| Formula | Space group | Theory | Result |
|---|---|---|---|
| cubic In$_{3}$S$_{4}$ | P-43m, cubic | r²SCAN+rVV10 | NN In–S separation 2.53 Å |
| K2PdPuO6 | I4/mmm | r²SCAN | NN Pu–O separation 1.84 Å; NN Pd–O separation 1.94 Å; NN K–O separation 2.89 Å |
| orthorhombic Sr$_{4}$Y$_{2}$Fe$_{6}$O$_{15}$ | Fmm2, orthorhombic | r²SCAN+U | NN Fe–O separation 1.84 Å; NN Y–O separation 2.30 Å; NN Sr–O separation 2.54 Å |
| monoclinic BaGaAs | C2/m, monoclinic | r²SCAN+rVV10 | NN Ga–Ga separation 2.40 Å; NN Ga–As separation 2.48 Å; NN Ba–Ga separation 3.36 Å |
| rhombohedral Fr$_{2}$Cu$_{3}$SnF$_{12}$ | R-3m, rhombohedral | r²SCAN | NN Cu–F separation 1.90 Å; NN Sn–F separation 1.98 Å; NN Fr–F separation 3.17 Å |
| SrPdGa2Ge | Cmcm | r²SCAN | NN Pd–Ga separation 2.55 Å; NN Pd–Ge separation 2.55 Å; NN Sr–Ge separation 3.18 Å |
| rhombohedral NiSi(BO$_{3}$)$_{2}$ | R-3, rhombohedral | r²SCAN+U | NN B–O separation 1.38 Å; NN Si–O separation 1.79 Å; NN Ni–O separation 2.10 Å |
| rhombohedral BaPd$_{6}$Al$_{12}$ | R-3m, rhombohedral | r²SCAN | NN Pd–Al separation 2.51 Å; NN Ba–Al separation 3.36 Å |
| Sr2CoScO6 | C2/m | r²SCAN+U | NN Co–O separation 1.83 Å; NN Sc–O separation 2.03 Å; NN Sr–O separation 2.73 Å |
| monoclinic Na$_{2}$Li$_{2}$PbO$_{4}$ | C2/m, monoclinic | r²SCAN | NN Li–O separation 1.91 Å; NN Pb–O separation 2.14 Å; NN Na–O separation 2.38 Å |
| rhombohedral HfNi$_{4}$Al$_{3}$ | R-3m, rhombohedral | r²SCAN | NN Ni–Al separation 2.46 Å; NN Hf–Ni separation 2.59 Å |
| tetragonal Fe$_{2}$CoRh | P4/mmm, tetragonal | r²SCAN | NN Fe–Co separation 2.48 Å; NN Fe–Rh separation 2.58 Å |
| tetragonal Co$_{2}$Ni$_{9}$Zn | P4/mmm, tetragonal | r²SCAN | NN Co–Ni separation 2.44 Å; NN Ni–Ni separation 2.47 Å; NN Ni–Zn separation 2.47 Å |
| NaCu2NiCl6 | P-1 | r²SCAN+U | NN Cu–Cl separation 2.34 Å; NN Ni–Cl separation 2.38 Å; NN Na–Cl separation 2.80 Å |
| orthorhombic Sc$_{6}$Mn$_{2}$Sb | Immm, orthorhombic | r²SCAN | NN Mn–Mn separation 2.26 Å; NN Sc–Mn separation 2.65 Å; NN Sc–Sb separation 3.01 Å |
| C15H12MoN2O6 | P-1 | r²SCAN+rVV10 | NN H–O separation 0.98 Å; NN H–C separation 1.08 Å; NN N–C separation 1.30 Å; NN C–O separation 1.33 Å; NN C–C separation 1.38 Å; NN Mo–O separation 1.69 Å |
| Sr4FeSnO8 | P4/mmm | r²SCAN+U | NN Fe–O separation 1.91 Å; NN Sn–O separation 1.99 Å; NN Sr–O separation 2.44 Å |
| triclinic C$_{5}$H$_{11}$NO$_{5}$S | P-1, triclinic | r²SCAN+rVV10 | NN H–O separation 0.97 Å; NN H–N separation 1.03 Å; NN C–H separation 1.09 Å; NN C–O separation 1.41 Å; NN O–S separation 1.43 Å |
| orthorhombic Mg$_{6}$Ag$_{5}$Au | Cmmm, orthorhombic | r²SCAN | NN Mg–Au separation 2.82 Å; NN Mg–Ag separation 2.83 Å |
| orthorhombic Am$_{2}$Pd$_{2}$Zn | Immm, orthorhombic | r²SCAN | NN Pd–Zn separation 2.60 Å; NN Am–Pd separation 3.06 Å |
| monoclinic Ba$_{6}$PdN$_{2}$ | C2/m, monoclinic | r²SCAN+rVV10 | NN Ba–N separation 2.47 Å; NN Ba–Pd separation 3.17 Å |
| orthorhombic Na$_{2}$S·5H$_{2}$O | Cmcm, orthorhombic | r²SCAN+rVV10 | NN O–H separation 0.98 Å; NN H–S separation 2.27 Å; NN Na–O separation 2.33 Å |
| Co2Ga2Sn | P-3m1 | r²SCAN | NN Co–Ga separation 2.39 Å; NN Co–Sn separation 2.52 Å |
| denningite-type MnTe$_{2}$O$_{5}$ | - | r²SCAN+U | NN Te–O separation 1.88 Å; NN Mn–O separation 2.11 Å |
| cubic Cs$_{2}$TlWCl$_{6}$ | Fm-3m, cubic | r²SCAN+U+rVV10 | NN W–Cl separation 2.46 Å; NN Tl–Cl separation 2.98 Å; NN Cs–Cl separation 3.85 Å |
| trigonal Mn$_{8}$Ga$_{4}$CN$_{3}$ | P-3m1, trigonal | r²SCAN | NN Mn–C separation 2.01 Å; NN Mn–N separation 2.03 Å; NN Mn–Ga separation 2.62 Å |
| tetragonal Ca$_{2}$MnRh$_{4}$P$_{3}$ | P-4m2, tetragonal | r²SCAN | NN Rh–P separation 2.28 Å; NN Mn–Rh separation 2.43 Å; NN Ca–Rh separation 3.07 Å |
| monoclinic MnOF$_{2}$ | P2$_{1}$/c, monoclinic | r²SCAN+U | NN O–O separation 1.25 Å; NN Mn–F separation 1.99 Å |
| monoclinic CoNi$_{3}$Pd$_{4}$ | C2/m, monoclinic | r²SCAN | NN Ni–Pd separation 2.59 Å; NN Co–Pd separation 2.60 Å |
| orthorhombic TiSb$_{2}$ | Pnma, orthorhombic | r²SCAN | NN Ti–Sb separation 2.81 Å |
| tetragonal Zr$_{6}$IrAu | I4/mmm, tetragonal | r²SCAN | NN Zr–Au separation 2.89 Å; NN Zr–Ir separation 2.89 Å; NN Zr–Zr separation 3.12 Å |
| monoclinic Ca$_{3}$ScHf$_{2}$P$_{6}$ | C2/m, monoclinic | r²SCAN | NN Hf–P separation 2.64 Å; NN Sc–P separation 2.68 Å; NN Ca–P separation 2.86 Å |